Simulation summary

We ran ωB97M-V/SMD//B3LYP-D4 on the third intermediate in the aqueous cleavage of the Ti-O bond of Ti(OH)F2-OTi(OH)3 (a cluster model of TiO2) by H3PO4 (3 further explicit waters, etchant at 1 mol/L, a path on which the metal first binds the new group; at this point: with the bond whole and a new group other than water on the metal) and found that its WBI of the Ti–O bond to the leaving group is 0.42, its q_IAO(central Ti) is 1.58 e and its IAO partial charge of the leaving oxygen atom is -0.79 e.